Computed values

| crystal | case | method | remark | quadrupole coupling eQVzz/h of ¹⁴N [MHz] | net spin on the atom (in its Voronoi cell) [electrons] |
|---|---|---|---|---|---|
| aluminium nitride (AlN) | Ni-on-Al substitution, charge +1, spin 1, about C3v symmetry, nucleus: N with 1 Ni at 1.93 Å and 3 Al at 1.94 Å, 1.93 Å from the atom with the most spin | r2SCAN on HSE06 geometries | may be spin-contaminated | 4.58 | -0.074 |